Compound & Symmetry & Case & Functional & Remark & Anisotropic hf constant b(¹⁸¹Ta) (defined by A∥ = a + 2b) [MHz] \\
\hline
hafnium zirconium oxide HfZrO₄ & #7 & Ta_Hf–Sc_Hf complex, polar orthorhombic phase, Hf and Zr in alternate (001) planes, charge -1, spin 1/2, about C1 symmetry, nucleus: Ta with 7 O at 2.04 to 2.28 Å, part of the defect and with the most spin & r2SCAN on HSE06 geometries & transition-metal guests' couplings missed their lab check; the orbital term is left out, and may be large; the isotropic part lacks core polarization; in a test radical the isotropic part was over 25% off the all-electron value & -61.3 \\
orthorhombic hafnium oxide HfO₂ & #29 & Ta_Hf–Al_Hf complex, charge +1, spin 1/2, about C1 symmetry, nucleus: Ta with 7 O at 1.93 to 2.26 Å, part of the defect, 4.19 Å from the atom with the most spin & DD-PBE0 on HSE06 geometries & transition-metal guests' couplings missed their lab check; the electron may be partly the host's own; the isotropic part lacks core polarization & 0.33 \\